N vacancy near the Si3N4/polar-Al0.25Ga0.75N interfaces, 0.8 Å into the Al0.25Ga0.75N from interface 2, the N face, (000-1), of Al0.25Ga0.75N against Si3N4, total charge +1, reaction: the N vacancy + H2 → 2 H on its cations by DFT-HSE06 (remark: one path at one site in one model; the start was held apart, and is no minimum; the H2 is bound to the site; the path dips below its end; not checked against measurements) -> ΔE = E_final − E_initial -1.29 eV
S vacancy near the a-HfO2/monolayer-MoS2 interface, 1.5 Å into the monolayer MoS2 from interface 2, total charge 0, reaction: the S vacancy + H2 → 2 H on its cations by HSE06+D3(BJ) (remark: one path at one site in one model; not checked against measurements) -> ΔE = E_final − E_initial -0.49 eV
a Si dangling bond (backed by two Si and one O) near the interface of HfSiO4 on Si(001), 0.7 Å into the Si from interface 1, the upper (001) face of Si against HfSiO4, total charge 0, reaction: Si• + H2O → Si-OH + H by RPBE (remark: one path at one site in one model; the start was held apart, and is no minimum; the released atom ends up bonded, not free; the path dips below its start; not checked against measurements) -> ΔE = E_final − E_initial -0.44 eV
O vacancy near the amorphous HfO2/amorphous SiO2 interface (model 2), 1.2 Å into the amorphous SiO2 from interface 1, total charge 0, reaction: Si-Si + HF → Si-F + H-Si by RPBE (remark: one path at one site in one model; an end point may not be fully relaxed; may include a change elsewhere in the stack; the reactants have a lower arrangement; the products have a lower arrangement; not checked against measurements) -> ΔE = E_final − E_initial 0.09 eV
O vacancy near the amorphous HfO2/amorphous In3GaZn2O8 interface, 2.8 Å into the amorphous In3GaZn2O8 from interface 2, total charge +2, reaction: H in the O vacancy + H on a nearby anion → the vacancy + H2 by HISS (remark: one path at one site in one model; the vacancy has moved by the end; the reactants have a lower arrangement; not checked against measurements) -> ΔE = E_final − E_initial 0.56 eV
a Si dangling bond (backed by three C) near the interface of SiO2 on the polar faces of 4H-SiC, 0.8 Å into the 4H-SiC from interface 1, the Si face, (0001), of 4H-SiC against SiO2, total charge 0, reaction: Si• + H2S → Si-SH + H by r²SCAN+rVV10 (remark: one path at one site in one model; the end is hardly a minimum; not checked against measurements) -> ΔE = E_final − E_initial 1.55 eV
•Ga≡N3 defect near the interface of SiO2 on polar-face Al0.25Ga0.75N, 0.6 Å into the Al0.25Ga0.75N from interface 1, the metal face, (0001), of Al0.25Ga0.75N against SiO2, total charge 0, reaction: among the atoms of Ga-H + H2O, a step that breaks Ga-H, Ga-O and O-H and forms Al-O, Ga-O and H-H by DFT-HSE06 (remark: one path at one site in one model; may include a change elsewhere in the stack; not checked against measurements) -> ΔE = E_final − E_initial 1.04 eV
Ge dangling-bond defect of the Ge_2O≡Ge type near the interface of HfO2 on Ge(001), 0.4 Å into the Ge from interface 2, the lower (001) face of Ge against HfO2, total charge 0, reaction: among the atoms of Ge-H + HF, a step that breaks Ge-H, O-Hf, Hf-O, O-H and Hf-F and forms Ge-F, Hf-O and H-H by DFT-HSE06 (remark: one path at one site in one model; an end point may not be fully relaxed; may include a change elsewhere in the stack; the path dips below its start; not checked against measurements) -> ΔE = E_final − E_initial 1.15 eV